We ran r2SCAN meta-GGA on cubic aluminium nitride in F-43m (under (111)[1-10] shear, all other stress components relaxed) and found that its relative change in shear-plane spacing at 1.4% shear strain is 0.0 %, its relative change in shear-plane spacing at 3.5% shear strain is 0.0 %, its relative change in shear-plane spacing at 7% shear strain is 0.0 %, its relative change in shear-plane spacing at 10.5% shear strain is -0.1 %, its relative change in shear-plane spacing at 14% shear strain is -0.2 % and its relative change in shear-plane spacing at 17.5% shear strain is -0.5 %.
When Al3Sc in Pm-3m (L12 structure, in biaxial tension in (111), equal strains in the plane, free along its normal) is calculated with r2SCAN meta-GGA, the perpendicular strain ε_⊥ at an in-plane biaxial strain of 0.8% is -0.3 %, the perpendicular strain ε_⊥ at an in-plane biaxial strain of 2% is -0.7 %, the perpendicular strain ε_⊥ at an in-plane biaxial strain of 4% is -1.6 %, the perpendicular strain ε_⊥ at an in-plane biaxial strain of 6% is -2.5 %, the perpendicular strain ε_⊥ at an in-plane biaxial strain of 8% is -3.2 % and the perpendicular strain ε_⊥ at an in-plane biaxial strain of 10% is -4.0 %.